Computed values

Cu4Ge [I4/m], wavelength: 633, thickness: 10 by r2SCAN -> CIE 1976 colour parameter b* 3, chroma C* 4, fraction of incident solar radiation absorbed by a flat surface 26 %, visible light transmittance of a film 10 nm thick 30 %, hyperbolic window width ΔE 0.00 eV, reflectance contrast between polarisations at 633 nm 3 points
ZrSiS [P4/nmm], wavelength: 633, thickness: 10 by r2SCAN+rVV10 -> CIE 1976 colour parameter b* 3, chroma C* 3, fraction of incident solar radiation absorbed by a flat surface 54 %, visible light transmittance of a film 10 nm thick 29 %, hyperbolic window width ΔE 0.34 eV, reflectance contrast between polarisations at 633 nm 2 points